DFT results

* cyclo-CH2CH2CH2CHCH_ads at the Al/Rh-terminated RhAl(110) surface: detailed balance with unit sticking on optB88-vdW//rev-vdW-DF2 (remark: the same calculation in rev-vdW-DF2 missed its lab check on binding energies) log10 of the desorption rate constant in s⁻¹ at 200 °C 6.0, log10 of the desorption rate constant in s⁻¹ at 300 °C 8.0, log10 of the desorption rate constant in s⁻¹ at 400 °C 9.4
* MoOBr2 adsorbed on Mo(321): detailed balance with unit sticking on optB88-vdW//rev-vdW-DF2 (remark: the same calculation in rev-vdW-DF2 missed its lab check on binding energies; a pose with a barely broken bond is lower; some starts fell apart, so it may be short-lived) log10 of the desorption rate constant in s⁻¹ at 200 °C -47.9, log10 of the desorption rate constant in s⁻¹ at 300 °C -36.3, log10 of the desorption rate constant in s⁻¹ at 400 °C -28.1